Computed values

Task: estimate the DFT-PBEsol result for polar orthorhombic (Pca21) ZrO2 ((001) layer strained biaxially by -1%, no domain walls, long axis as 1 and polarization direction as 3, fluorite taken as the nonpolar reference) (remark: not checked against measurements).
Answer: elastic constant C11 405 GPa, elastic constant C22 381 GPa, elastic constant C33 380 GPa, elastic constant C23 135 GPa, elastic constant C13 127 GPa and elastic constant C12 172 GPa

Q: What does HISS give for a vacant O site next to a Zr-for-Hf substitution in monoclinic HfO2 (O site with 4 Hf ligands, mean bond length 2.20 Å, net spin moment 0 μB when the charge is 0 and 1 μB when it is -1)?
A: The mass-weighted displacement ΔQ between the charge states (0/-1) is 1.97 amu^½ Å and the largest displacement of an atom between the charge states (0/-1) is 0.12 Å.